BaBi2Mo4O16 in C2/c / HSE06 / calculated direct band gap: 3.91 eV
O$_{13}$Ti$_8$ in #148 / r2SCAN / elastic shear modulus: 83 GPa / Young's modulus E: 215 GPa
Cu$_3$La$_3$Ni$_2$ in #63 / r2SCAN / total magnetic moment per atom: 0.0 μ_B/atom
Ba$_2$CuS$_3$ in #71 / r2SCAN / theoretical density: 4.42 g/cm^3 / signed distance to the hull of all other phases (positive above): 43 meV per atom / total DOS at the Fermi energy: 0.11 per eV per atom